At the RPBE//rev-vdW-DF2 level, the adsorbate reaction HCl* + O* ⟶ OH* + Cl* on the (110) surface of molybdenum (remark: no saddle, as the path falls straight to the products; the top lies below the separated reactants or products) shows an energy of the highest point on the proposed path relative to the reactants adsorbed separately of -0.02 eV.
According to DFT-PBEsol, randomly placed interstitial C atoms in WSi2 (I4/mmm) (12.2 per 100 lattice sites) (remark: the interstitials may not be on their most stable site; a cell changed shape, which a film might not allow) has a theoretical density of 9.29 g/cm³ and a (V − V_perfect)/V_perfect at equal number of lattice sites (uncertainty ≥ 0.5 pp) of 9.1 %.
According to DFT-PBEsol, the nitrogen interstitial in alpha-aluminum oxide (in the most stable geometry along its diffusion pathway) (remark: depends on the cell's size; not checked against measurements) has a V_rel (q = +3, EF = VBM) of 11.0 Å³ and a relaxation volume (charge state +3, electron reservoir at the CBM) of 35.6 Å³.
At the r²SCAN+rVV10 level, a C atom (bonded to 2 H, C and S) of intact adsorbed EtSH on am-InGaZnO4 with a surface OH concentration of 6.9 per nm² (adsorbed at a surface density of 0.86 × 10¹⁴ per cm²) (remark: one small patch, and a learned potential made the glass; the surface is metastable, as it has a lower form) shows a C–H bond length of 1.09 Å, a C–C bond length of 1.52 Å, a C–S bond length of 1.83 Å and a height z (z = 0 at the top heavy atom of the adsorbate-free surface) of 1.3 Å.
According to r²SCAN-D4//PBE0-D3(BJ), the gas-phase reaction Hdmap → CH3CHCHN(CH3)CH3 + H2O (Hdmap: 1-dimethylamino-2-propanol) (remark: the same calculation in ωB97M-V missed its lab check on main-group barriers) has an activation enthalpy ΔH‡ at 298 K, one step of 257.1 kJ/mol.
According to r²SCAN+rVV10, the reaction HfCp2Me2 → Hf(C5H5)2Me* + Me* (HfCp2Me2 = bis(cyclopentadienyl)dimethylhafnium) at a full inhibitor layer of aniline (bound by aniline → C6H6N* + ½ H2; 2.0 per nm²) on clean tungsten (110) surface (A = 1.48 nm² per cell) (remark: not checked against measurements) has a reaction energy with the products still adsorbed, referenced to the separated reactants of -0.02 eV.
According to DFT (r2SCAN), an O atom (bonded to 1 In and 2 Ga; 2.81 Å from the defect) at an O vacancy holding two H (charge +2; as one H on metal and a hydroxyl; the missing O was bonded to 3 In and 1 Ga; nearest metals In at 2.1 Å, Ga at 2.1 Å, In at 2.4 Å, In at 2.6 Å and In at 3.3 Å) in a-InGaO (In:Ga = 2:1) (remark: such values missed their lab check; a learned potential made the glass) has a NQCC C_Q for ¹⁷O of 6.09 MHz and an EFG asymmetry parameter η of 0.63.
According to LAK + Boltzmann transport, O/θ-CuAl2(001) (Al termination, 1 adatom/cell) (surface area per cell: 144 Å²) (remark: the same calculation in r2SCAN missed its lab check on pure metals) has a diffusivity of surface scattering, 1 - p (0 if perfectly specular) of 0.319, a one surface's contribution to (ρ − ρ0)d in a thick film of 6.46 μΩ cm nm, a diffuse-scattering cross-section of a single defect of 20.1 Å² and a Δ(ρt) relative to the clean surface, per defect per nm² of 4.07 μΩ cm nm.
At the ωB97M-V//ωB97X-D3(BJ) level, the gas-phase dissociation BH2(SiMe3)⁻ → BH(SiMe3)⁻ + H (remark: not checked against measurements) shows a reaction energy for dissociation at 0 K of 4.07 eV.
According to HSE06 on r²SCAN+rVV10 geometries, polar orthorhombic (Pca21) HfO2 with Ta on 6.25% of the cation sites and N on 3.12% of the anion sites (stress-free, one quasi-random Hf30Ta2O62N2 cell, lowest unconstrained path found for polarization reversal in 32 formula units) has a calculated energy band gap (at the transition state) of 5.08 eV.
According to rev-vdW-DF2//r²SCAN+rVV10, the reaction N-H* + HfCp2Cl2 → N-Hf(C5H5)2Cl* + HCl (HfCp2Cl2 = dichlorobis(cyclopentadienyl)hafnium) at a full inhibitor layer of acetic acid (bound by AcOH + NH2* → C2H3O2* + NH3; 4.3 per nm²) on non-crystalline Si3N4 with 4.3 surface NH2 and 4.3 surface NH per square nanometer (A = 1.16 nm² per cell) (remark: not checked against measurements; its edge-sharing tetrahedra may be unusually reactive; one patch of a glass that a learned potential made; the slab has a lower form) has a ΔE_rxn (separated reactants → separated products) of 2.22 eV.
At the DFT (r2SCAN) level, copper (Fm-3m) (fully relaxed (110)[001] shear deformation) shows a minimum phonon frequency over q-points commensurate with a small supercell at a shear strain of 14% (excluding acoustic modes at Γ, imaginary given as negative) of 2.00 THz and a minimum phonon frequency over q-points commensurate with a small supercell at a shear strain of 17.5% (excluding acoustic modes at Γ, imaginary given as negative) of 1.22 THz.
At the transition-state theory on optB88-vdW//r²SCAN+rVV10 level, bis(ethylbenzene)molybdenum adsorbed on AlN(0001), with NH2 on three in four of the top Al atoms and NH3 on the rest (1.00 nm² cell) (remark: not checked against measurements; a structure isn't fully relaxed; the polar slab has an unscreened field) shows a kB T² d ln k_des/dT for molecular desorption at 250 °C of 1.05 eV, a log10 of the rate coefficient for molecular desorption in s⁻¹ at 150 °C of 5.4, a log10 of the rate coefficient for molecular desorption in s⁻¹ at 250 °C of 7.8, a log10 of the rate coefficient for molecular desorption in s⁻¹ at 350 °C of 9.4 and a log10 of the rate coefficient for molecular desorption in s⁻¹ at 450 °C of 10.5.
According to DFT-PBEsol, amorphous Al4Ca (a-Al4Ca) (from a melt-quench simulation) (remark: a learned potential made the glass) has a mass per unit volume of 2.38 g/cm³ and a volume change from the I4/mmm crystal with as many atoms (uncertain by 0.5 points or more) of -0.5 %.
According to ωB97M-V//ωB97X-D3(BJ), dissociative electron ionisation of an isolated AlCl2(NH3) molecule into AlCl2⁺, neutral NH3 and 2 outgoing electrons (remark: not checked against measurements) has a thermodynamic threshold energy at 0 K of 8.85 eV.
At the harmonic transition-state theory on RPBE//rev-vdW-DF2 level, the reaction SiH3Cl* → SiH2Cl* + H* on Si-terminated TaSi2(10-12) (remark: it probably has a faster way to split) shows a log10(kf/s⁻¹) at 200 °C of 13.0, a log10(kf/s⁻¹) at 300 °C of 13.1, a log10(kf/s⁻¹) at 400 °C of 13.1, a log10 of the reverse rate constant in s⁻¹ at 300 °C, per site at unit coverages of 10.1 and a log₁₀ of the surface reaction probability per collision from the gas phase at 300 °C of -2.2.